First-principles data

Y2Ge2O7 [Fd-3m], temperature: 300; Boltzmann equation in PET-MAD, on a structure that the potential relaxed and DFT didn't; mean lattice thermal conductivity at 300 K by the Boltzmann equation in a learned potential 8.82 W/(m K); lattice thermal conductivity in its best direction at 300 K by the Boltzmann equation in a learned potential 8.82 W/(m K); lattice thermal conductivity in its worst direction at 300 K by the Boltzmann equation in a learned potential 8.82 W/(m K); ratio of the best direction's lattice thermal conductivity to the worst's at 300 K by the Boltzmann equation in a learned potential 1.00; mean lattice thermal conductivity with one isotope of each element at 300 K by the Boltzmann equation in a learned potential 8.87 W/(m K); mean width of the phonons, as a share of their frequency, at 300 K by the Boltzmann equation in a learned potential 1.91 %